{"formula": "AlVO₃", "sg": "P2₁/m", "xc": "r2SCAN+U", "Al 3p orbital occupancy per atom": 0.7, "normalized first moment of the occupied Al 3p projected density of states about the VBM [eV]": -5.16, "V 3d orbital occupancy per atom": 3.1, "normalized first moment of the occupied V 3d projected density of states about the VBM [eV]": -2.25, "O 2p orbital occupancy per atom": 5.1, "normalized first moment of the occupied O 2p projected density of states about the VBM [eV]": -4.21}
{"formula": "TiTaCrMn", "sg": "F4̄3m", "xc": "r2SCAN", "Mn 3d orbital occupancy per atom": 5.9, "manganese 3d band centre (filled states only, Fermi level at zero) [eV]": -1.68}
{"formula": "YPd₂Cu₃", "sg": "P6/mmm", "xc": "r2SCAN", "Y 4d orbital occupancy per atom": 1.9, "yttrium 4d band centre (filled states only, Fermi level at zero) [eV]": -3.05, "Pd 4d orbital occupancy per atom": 9.4, "palladium 4d band centre (filled states only, Fermi level at zero) [eV]": -3.36, "Cu 3d orbital occupancy per atom": 9.7, "copper 3d band centre (filled states only, Fermi level at zero) [eV]": -2.93}
{"formula": "CaMn2O2(PO4)2", "sg": "Fddd", "xc": "r2SCAN+U", "Mn 3d orbital occupancy per atom": 4.8, "normalized first moment of the occupied Mn 3d projected density of states about the VBM [eV]": -4.61, "P 3p orbital occupancy per atom": 1.0, "normalized first moment of the occupied P 3p projected density of states about the VBM [eV]": -6.88, "O 2p orbital occupancy per atom": 5.0, "normalized first moment of the occupied O 2p projected density of states about the VBM [eV]": -4.25}
{"formula": "Li₂NbF₆", "sg": "P3̄1m", "xc": "r2SCAN", "Nb 4d orbital occupancy per atom": 2.5, "normalized first moment of the occupied Nb 4d projected density of states about the VBM [eV]": -5.63, "F 2p orbital occupancy per atom": 5.6, "normalized first moment of the occupied F 2p projected density of states about the VBM [eV]": -6.60}
{"formula": "Sc7Sn3N2", "sg": "I4/mmm", "xc": "r2SCAN", "Sc 3d orbital occupancy per atom": 1.8, "scandium 3d band centre (filled states only, Fermi level at zero) [eV]": -2.51, "Sn 5s orbital occupancy per atom": 1.4, "tin 5s band centre (filled states only, Fermi level at zero) [eV]": -8.09, "Sn 5p orbital occupancy per atom": 3.4, "tin 5p band centre (filled states only, Fermi level at zero) [eV]": -2.61}
{"formula": "C₁₅H₁₆N₂O₃S", "sg": "P1̄", "xc": "r2SCAN+rVV10", "N 2p orbital occupancy per atom": 3.7, "normalized first moment of the occupied N 2p projected density of states about the VBM [eV]": -5.92, "S 3p orbital occupancy per atom": 1.5, "normalized first moment of the occupied S 3p projected density of states about the VBM [eV]": -7.77}
{"formula": "Fr₃OI", "sg": "P6₃/mmc", "xc": "r2SCAN+rVV10", "O 2p orbital occupancy per atom": 5.4, "normalized first moment of the occupied O 2p projected density of states about the VBM [eV]": -0.15, "I 5p orbital occupancy per atom": 5.7, "normalized first moment of the occupied I 5p projected density of states about the VBM [eV]": -2.71}
{"formula": "Li₂TlIO₆", "sg": "R3", "xc": "r2SCAN", "Tl 6s orbital occupancy per atom": 0.7, "normalized first moment of the occupied Tl 6s projected density of states about the VBM [eV]": -5.41, "Tl 6p orbital occupancy per atom": 0.7, "normalized first moment of the occupied Tl 6p projected density of states about the VBM [eV]": -3.69, "I 5p orbital occupancy per atom": 1.5, "normalized first moment of the occupied I 5p projected density of states about the VBM [eV]": -5.89}
{"formula": "Ba2Cu3AlGe4", "sg": "P-4m2", "xc": "r2SCAN", "Ba 5p orbital occupancy per atom": 6.0, "barium 5p band centre (filled states only, Fermi level at zero) [eV]": -13.18, "Cu 3d orbital occupancy per atom": 9.7, "copper 3d band centre (filled states only, Fermi level at zero) [eV]": -3.06, "Al 3p orbital occupancy per atom": 2.2, "aluminum 3p band centre (filled states only, Fermi level at zero) [eV]": -4.25}
{"formula": "BaMgIn2Ge", "sg": "Imm2", "xc": "r2SCAN", "Ba 5p orbital occupancy per atom": 6.0, "barium 5p band centre (filled states only, Fermi level at zero) [eV]": -14.22, "In 5s orbital occupancy per atom": 1.2, "indium 5s band centre (filled states only, Fermi level at zero) [eV]": -6.07, "In 5p orbital occupancy per atom": 2.6, "indium 5p band centre (filled states only, Fermi level at zero) [eV]": -2.92}
{"formula": "Ba2RhPt3Ge4", "sg": "P-4m2", "xc": "r2SCAN", "Ge 4s orbital occupancy per atom": 1.6, "germanium 4s band centre (filled states only, Fermi level at zero) [eV]": -8.72, "Ge 4p orbital occupancy per atom": 2.9, "germanium 4p band centre (filled states only, Fermi level at zero) [eV]": -3.40}